Simulation summary

YSi3 in Pm-3m, under an applied pressure of 10 GPa; PET-OMAD-S (machine-learned potential); volume per atom 15.5 Å^3/atom
TaLaCa2O6 in I4/m; PET-OMat-S (machine-learned potential); volume per atom 14.8 Å^3/atom
ordered LiTa0.5Nb0.5O3 in I4mm, biaxial ε_∥ = -0.75%, (001) plane; PBEsol; calculated electronic band gap 2.07 eV
tetragonal zircon VBiO4 in I4_1/amd, ε = +2.4% along [110], all other strain components zero; LDA; electron band mass 1.21 m_0
ordered PdNiGe0.5Si1.5 in Pm, under biaxial strain of +1% in the (001) plane, other dimensions fixed; SevenNet-l3i5 (machine-learned potential); energy relative to the unstrained structure 2.773 meV atom⁻¹; average in-plane stress (σ_xx + σ_yy)/2 (tensile > 0) 3.110 GPa
SnGeO2 in Pmn21; rev-vdW-DF2 (remark: doubtful); electron band mass 0.51 m_0
Ru2PdIrSi2 in P-6m2; PBE; crystal density 11.21 g/cc; mean nearest-neighbour (NN) spacing 2.508 angstrom; a-axis length 4.160 angstrom; cell parameter along the c axis 5.507 angstrom; average distance from the Ir site to its 3 nearest neighbors 2.402 angstrom
PbCd4Se5 in C2/m; PBEsol; volume per atom 23.3 Å^3/atom
WTiBi2O8 in C2; MS2 (remark: doubtful: it includes the strain energy of another functional's geometry); formation enthalpy -2.00 eV atom⁻¹
InAl2 in I4/mmm, at 12 GPa; PET-OMAD-S (machine-learned potential); softest optical mode frequency at q = 0 (negative if unstable) 81.41 cm⁻¹
InB7N8 in Cmm2, under an applied pressure of 8 GPa; rev-vdW-DF2; calculated lowest direct bandgap 2.574 eV
beta-brass (CuZn) in Pm-3m; LAK; near-Fermi-level density of states (DOS, window half-width ≈ 0.2 eV) 0.243 states/eV per atom; ⟨v_F⟩ 13.25 10⁵ m/s
CuSmBiO4 in I4mm; revTPSS (remark: doubtful: it includes the strain energy of another functional's geometry); formation enthalpy -1.75 eV atom⁻¹
ordered Si0.5Ge0.5 in P1; GFN1-xTB (tight binding); volume per atom 21.1 Å^3/atom
lonsdaleite (C) in P6_3/mmc, under biaxial strain of +2% in the (0001) plane, other dimensions fixed; SCC-DFTB (tight binding); softest optical mode frequency at q = 0 (negative if unstable) 565.2 cm⁻¹
ordered In0.5Sc0.5N in P3m1; LDA; formation enthalpy -1.06 eV atom⁻¹
ordered TlGaSe0.5Te1.5 in Pma2; PBEsol; volume per atom 28.5 Å^3/atom
fluorite-type CoSi2; PBEsol (remark: without LO-TO splitting); highest optical phonon frequency at Γ 344 cm⁻¹
SnWSe4, free-standing 2D crystal; LDA; mean nearest-neighbour (NN) spacing 2.543 angstrom; thickness d from the bottommost to the topmost atom 3.079 angstrom; a-axis length 3.495 angstrom; b 6.785 angstrom; average distance from the W site to its 6 nearest neighbors 2.521 angstrom
Pb2CGe in R3m, under +1.8% shear between [0001] and [1-100]; PBE+D3; calculated electronic band gap 0.00 eV
ordered Sn0.5Si0.5O2 in I-4; PET-MAD-S 1.6 (machine-learned potential); softest optical mode frequency at q = 0 (negative if unstable) 123.8 cm⁻¹
H2FeO2, free-standing 2D crystal, biaxial strain ε_∥ = -0.5%; r²SCAN+rVV10; net spin moment 0.80 μB per atom
Ba2InTaO6 in P4/mmm; r2SCAN (remark: doubtful); electron band mass 0.49 m_0
Al2Ga in P-3m1; LDA (remark: without LO-TO splitting); highest optical phonon frequency at Γ 269 cm⁻¹